Simulation summary

With DFT-HSE06, we obtain for Zr3RhGa5 [P-62m, hexagonal] a density of electronic states g(E) within roughly 0.2 eV on either side of the Fermi level of 0.288 states/eV per atom. With BLYP, we obtain for Sc6Co3As2P [C2, monoclinic] a density of electronic states g(E) within roughly 0.4 eV on either side of the Fermi level of 0.719 states/eV per atom.